Simulation summary

Ir(111) with a terrace Br density of 1.0 per nm², etch step *IrBr2 + *Br → IrBr3(g) (the Ir is an adatom, and takes Br from the terrace), 1.02 nm² surface cell / r2SCAN+rVV10 / Ir-Br separation at the saddle point (bond formed in the reaction): 3.42 angstrom / Ir–Br separation at the saddle point (shortest of 3 bonds broken in the reaction): 2.46 angstrom / Ir–Br separation at the saddle point (longest of 3 bonds broken in the reaction): 3.86 angstrom / minimum possible magnitude of the TS imaginary frequency: 23 cm-1